Sn5W8O22 (P63/m), (10-10) surface
functional: r²SCAN
IP: 5.69 eV

Sr₂CN₂F₂(01-11) surface (P-3m1)
functional: r2SCAN+rVV10
IP: 4.81 eV

InNb3O9 (P21), (10-2) surface
functional: r²SCAN
IP: 7.29 eV

ludwigite-type Ni₂GaO₅B(201) surface
functional: r2SCAN+U
IP: 5.66 eV

Ruddlesden-Popper ZrBa₂O₄(001) surface (I4/mmm)
functional: r²SCAN
IP: 3.90 eV

BaCu2O2 (I41/amd), (100) surface
functional: r²SCAN
IP: 3.42 eV

HgAg₂GeTe₂S₂(100) surface (C2)
functional: r2SCAN+rVV10
IP: 5.05 eV

Na₂BSO₄F₃(100) surface (P-1)
functional: r2SCAN+rVV10
IP: 7.27 eV

ZnSiSb₂(101) surface (I-42d)
functional: r²SCAN
IP: 4.58 eV

GePN3 (P21), (100) surface
functional: r²SCAN
IP: 7.59 eV

Pb2Zr3S8 (C2/m), (100) surface
functional: r²SCAN
IP: 5.27 eV

Bi₂Te₃ (bismuth telluride) (C2/m), (20-1) surface
functional: r2SCAN+rVV10
IP: 4.85 eV
expt.: Bi2Te3 (R-3m): ionisation energy = 5.3 eV (photoemission threshold)

Sc₂Te₃ (scandium(III) telluride) (Fddd), (001) surface
functional: r2SCAN+rVV10
IP: 5.16 eV

Sr₅BaO₆(131) surface (C2/m)
functional: r²SCAN
IP: 3.56 eV

CuCoO2 (P63/mmc), (10-10) surface, no spin
functional: PBEsol
IP: 4.89 eV

GaAlBi2 (I-42d), (110) surface
functional: r2SCAN+rVV10
IP: 4.33 eV